Calculated properties

HISS predicts that YRh2GaSi (P4/nmm) has a calculated energy gap of 0.00 eV.

HLE17 gives IrLaRhSb2 (P4/nmm) a calculated energy gap of 0.00 eV.

N12-SX predicts that a 2D sheet of Bi2S2Se (R-3m) (1 layer) has a calculated energy gap of 1.84 eV.

rev-vdW-DF2 predicts that Ga2IrLa5 (Pbam) has a calculated energy gap of 0.00 eV.

HISS predicts that Hf2Ta3Si4 (P21/c) has a calculated energy gap of 0.00 eV.

GGA-PBEsol predicts that MgNi6P4 (P-6m2) has a calculated energy gap of 0.00 eV.

DFT-LDA gives a (001) slab of Au2Cu3 (about 15 Å thick, with Pd for the outermost Au) a calculated energy gap of 0.00 eV.

HSE predicts that a 2D sheet of Br6CoMg2 (P-31m) (1 layer) has a calculated energy gap of 3.87 eV.

HSE gives BaCd2K2Te4 (0 1 0) (C2/m) (4.6 Å film) a calculated energy gap of 2.60 eV.

HSE06+D3 gives a 2D sheet of I6Mn2Pb (C2/m) (2 layers) a calculated energy gap of 3.55 eV.

HSE predicts that Sb2SiV4 (I4/mcm) has a calculated energy gap of 0.00 eV.

optPBE-vdW predicts that GeS2 (0 1 0) (Fdd2) (9.4 Å film) has a calculated energy gap of 1.57 eV. Experimentally, bulk GeS2 (phase not stated) has a band gap of 3.4 eV.

HSE predicts that GaIn8Mg6 (R-3) has a calculated energy gap of 0.00 eV.

HISS predicts that a (110) slab of AlPdZr2 (about 11 Å thick, with Si for the outermost Al) has a calculated energy gap of 0.00 eV.

HSE gives AlCoTi (0 0 1) (Cmcm) (8.0 Å film) a calculated energy gap of 0.00 eV.

HSE predicts that AsNi5Zn2 (1 0 0) (I4/mmm) (7.2 Å film) has a calculated energy gap of 0.00 eV.

HSE predicts that the (10-11) surface of Ba2Ag6In (P-3m1) (8.2 Å film) has a calculated energy gap of 0.00 eV.

r²SCAN predicts that the (001) surface of RbPO3 (P21/c) (12.0 Å film) has a calculated energy gap of 5.81 eV.

HSE gives the (100) surface of TlInSe (C2/m) (21.6 Å film) a calculated energy gap of 0.00 eV.

r²SCAN gives KO6RuTe (11-20) (P312) (5.2 Å film) (remark: not the ground state) a calculated energy gap of 1.39 eV.

HSE predicts that a (10-10) slab of AlCu5 (about 8 Å thick ({11-20} on the underlying hexagonal axes), with Ag for the outermost Cu) has a calculated energy gap of 0.00 eV.

MS-PBEl gives a (010) slab of InPt5 (about 8 Å thick ({110} on the underlying cubic axes), with Pd for the outermost Pt) a calculated energy gap of 0.00 eV.

HSE gives Al4Ni5Sc (1 1 0) (P4/mmm) (8.2 Å film) a calculated energy gap of 0.00 eV.

HSE12s predicts that a (010) slab of Al2As3B (about 11 Å thick (on the ordered crystal's own axes), with P for the outermost As) has a calculated energy gap of 1.25 eV.